Task: estimate the r2SCAN+rVV10 result for AgAlBr4 (P-42c).
Answer: calculated energy gap 3.51 eV

Task: estimate the DFT-HSE06 result for the Fe-Co-Pt compound FeCo2Pt6 (C2/m).
Answer: calculated energy gap 0.00 eV

Q: What does DFT-r2SCAN give for Mg2Pd2Sn (Immm)?
A: The calculated energy gap is 0.00 eV.

Q: What does r2SCAN+rVV10 give for strontium calcium lead sulfide (Sr2CaPbS4) (P2/m)?
A: The calculated energy gap is 2.56 eV.

Q: What does DFT-HSE06 give for C16H23NO8 (P1)?
A: The calculated energy gap is 3.93 eV.

Q: What does DFT-HSE06 give for rubidium copper phosphide (Rb2CuP) (Cmcm)?
A: The calculated energy gap is 1.88 eV.

Task: estimate the DFT-HSE06 result for ZnN2H6Cl (C2/c).
Answer: calculated energy gap 0.00 eV

Task: estimate the DFT-r2SCAN result for lanthanum yttrium aluminum carbide (La2YAlC) (P4/mmm).
Answer: calculated energy gap 0.00 eV

Task: estimate the r2SCAN+rVV10 result for yttrium gallium antimonide (Y5Ga2Sb2) (Cmce).
Answer: calculated energy gap 0.00 eV

Task: estimate the r2SCAN+rVV10 result for YI2F (Immm).
Answer: calculated energy gap 2.72 eV

Q: What does GW (G0W0 from r2SCAN) give for potassium praseodymium telluride (KPrTe4) (P4/nbm) (remark: 4f levels left out)?
A: The calculated energy gap is 1.14 eV.

Q: What does DFT-HSE06 give for Cl5F (Cm)?
A: The calculated energy gap is 3.89 eV.

Q: What does DFT-r2SCAN give for the Ir-Pt-Al compound Ir5PtAl6 (Cmmm)?
A: The calculated energy gap is 0.00 eV.

Q: What does DFT-HSE06 give for francium lead fluoride (Fr2PbF4) (I4/mmm)?
A: The calculated energy gap is 4.46 eV.

Task: estimate the DFT-HSE06 result for Na3AgU2Te6 (C2/m).
Answer: calculated energy gap 1.44 eV

Q: What does DFT-HSE06 give for francium gallium sulfide (FrGaS2) (C2/c)?
A: The calculated energy gap is 4.15 eV.